{"formula": "CoSi₂", "sg": "#225", "case": "disorder due to antisite defects, Bragg–Williams order parameter 0.50, with 1 for perfect order and 0 for complete disorder, initialized ferromagnetically", "xc": "GGA-PBEsol", "remark": "the lattice partly rebuilt itself on relaxing; a cell changed shape, which a film might not allow; not fully relaxed", "typical nearest-neighbour Co–Co separation [Å]": 2.53, "typical interatomic distance from cobalt to the closest silicon atom [Å]": 2.23, "typical nearest-neighbour Si–Si separation [Å]": 2.45}